With DFT-r2SCAN, we obtain for ZrNb₂B₆ (space group P6/mmm) a crystallographic density Dx of 6.60 g/cm³, an energy relative to competing phases of 7 meV/atom, a cohesive energy (E_coh) of 7.04 eV/atom and a N(EF) of 0.25 per eV per atom. Calculations on a hole carrier in rutile-phase SnO₂ with applied lattice strains of +1.1% and −3% with VASP (tuned hybrid, single points) yield a polaron self-trapping energy of 0.261 eV, a hopping energy barrier ΔE_hop of 0.362 eV and an optical trap depth E_opt of 1.80 eV. With r2SCAN+rVV10, we obtain for RaPtCu (space group P6₃/mmc) a magnetization M of 0.00 μB/atom. Calculations on Pd₅CdSe (space group P4/mmm) with DFT-r2SCAN yield a crystallographic density Dx of 10.47 g/cm³, an energy relative to competing phases of -31 meV/atom, a cohesive energy (E_coh) of 3.76 eV/atom and a N(EF) of 0.34 per eV per atom.